Computed values

According to PBEsol on r²SCAN+rVV10 geometries, calcium on the lithium sublattice at the 180-degree (112̄0) domain wall in R3c-phase LiNbO₃ (Y-wall, charge state +1, defect site (0.25, 0.25, 0.25) in rhombohedral coordinates of the non-polar reference structure, 82 Å² wall area per defect) (remark: not checked against measurements; uncorrected for its images' field, which can attract the wall) has an energy of attraction between the defect and the domain wall (negative if they repel) of 0.026 eV and an absolute energy difference between the two domains of 0.001 eV.
According to TASK on r²SCAN geometries, GaAs (F-43m) with Be replacing 1.56% of the Ga atoms (3.4×10²⁰ cm⁻³) (periodically doped with neutral impurities, r2SCAN cell parameters from before doping, excluding SOC) (remark: the same calculation in HSE06 missed its lab check) has a computed host band gap change from the same number of free holes alone (jellium countercharge, no dopant atoms) of 0.004 eV, an absorption-edge blueshift for the pristine host with as many holes and a uniform compensating background of 0.288 eV, an optical mass m_opt with the acceptors replaced by host atoms and jellium at the same hole count of 0.385 m_0 and an unscreened plasmon energy of the undoped host at matched hole density in a homogeneous neutralizing background of 1.11 eV.
At the r²SCAN on r²SCAN+rVV10 geometries level, an Al atom (bonded to 3 C, and to O of the surface) of intact adsorbed AlEt3 on amorphous InGaZnO4 with 6.9 OH per nm² (coverage 0.86 per nm²) (remark: one small patch, and a learned potential made the glass; the surface is metastable, as it has a lower form; at best metastable, as a reacted form is lower) shows a Q_Bader of Al (ground state) of 2.31 e, a q_Bader(Al) with the core hole (hole charge included) of 2.38 e and a Bader electrons gained by the adsorbate upon core-hole creation (overestimates the charge transfer) of 0.14.
At the ωB97M-V//ωB97X-D3(BJ) level, the gas-phase dissociation GeCl3(NCO) → GeCl3 + NCO (remark: not checked against measurements) shows a dissociation energy at 0 K of 3.85 eV.